Simulation summary

- isolated slab with 8 metal-atom layers built from bulk ferroelectric Pca21 Hf0.5Zr0.5O2 in the (011) orientation, polar axis [001], Hf planes alternating with Zr planes, O → 2 F substitution at a coverage of 2 per 37 Å² on each surface: r2SCAN+rVV10 (remark: not checked against measurements) average nearest-neighbour bond length in cation plane 7 starting from the polarisation's positive face 2.121 Å, average nearest-neighbour bond length in cation plane 8 starting from the polarisation's positive face 2.054 Å
- a free-standing (011) film of 8 cation layers cut from non-polar orthorhombic (Pbcn) ZrO2, indexed on a 5.0 × 5.6 × 5.2 Å cell, with 3 H2O taken up on each face per 38 Å² cell: r2SCAN+rVV10 (remark: not checked against measurements; the Pbcn crystal isn't quite a minimum; sensitive to the arrangement of H) mean bond length in cation plane 7 from the higher-E_vac surface 2.102 Å, mean bond length in cation plane 8 from the higher-E_vac surface 2.108 Å